Computed values

## Ni (nickel)
r2SCAN results
G: 108 GPa
elastic modulus: 279 GPa
transverse contraction ratio: 0.29
theoretical density: 9.26 g/cc
bulk modulus of elasticity: 219 GPa
universal elastic anisotropy index: 0.74
expt.: shear modulus = 75.8 GPa (polycrystal, 293 K, soft), Young's modulus = 210 GPa (approximate), Poisson's ratio = 0.306 (293 K), density = 8.9 g/cm³ (fcc, 298 K), bulk modulus = 183 GPa (fcc, polycrystal)

## In2 Li2 Se6 Si1 in Cc
r2SCAN+rVV10 results
G: 16.8 GPa
elastic modulus: 42.1 GPa
transverse contraction ratio: 0.25
theoretical density: 4.47 g/cc
bulk modulus of elasticity: 27.9 GPa
universal elastic anisotropy index: 0.30
expt.: density = 4.489 g/cm³ (monoclinic, from X-ray cell)

## Fe2 Mo1 Ta3 in P4/mmm
r2SCAN results
G: 77.1 GPa
elastic modulus: 207 GPa
transverse contraction ratio: 0.34
theoretical density: 13.7 g/cc
bulk modulus of elasticity: 219 GPa
universal elastic anisotropy index: 0.55

## LiClO₄·H₂O in C2/c
r2SCAN results
G: 17.6 GPa
elastic modulus: 43.9 GPa
transverse contraction ratio: 0.25
theoretical density: 2.28 g/cc
bulk modulus of elasticity: 28.7 GPa
universal elastic anisotropy index: 0.13

## Ca5 Sr3 Te8 in R-3m
r2SCAN+rVV10 results
G: 25.6 GPa
elastic modulus: 63.1 GPa
transverse contraction ratio: 0.23
theoretical density: 4.55 g/cc
bulk modulus of elasticity: 39.7 GPa
universal elastic anisotropy index: 0.71

## Mn2 Pd1 Te6 in P-31m
r2SCAN+rVV10 results
G: 17.2 GPa
elastic modulus: 45.3 GPa
transverse contraction ratio: 0.32
theoretical density: 7.04 g/cc
bulk modulus of elasticity: 38.5 GPa
universal elastic anisotropy index: 1.6

## SrMgAgAl2 in Imm2
r2SCAN results
G: 28.9 GPa
elastic modulus: 73.4 GPa
transverse contraction ratio: 0.27
theoretical density: 3.89 g/cc
bulk modulus of elasticity: 53.0 GPa
universal elastic anisotropy index: 0.28

## CsCl-type cobalt aluminide
r2SCAN results
G: 137 GPa
elastic modulus: 327 GPa
transverse contraction ratio: 0.19
theoretical density: 6.27 g/cc
bulk modulus of elasticity: 177 GPa
universal elastic anisotropy index: 0.17
expt.: Young's modulus = 300 GPa, density = 6.14 g/cm³ (B2, from lattice parameters), bulk modulus = 162 GPa (CsCl type)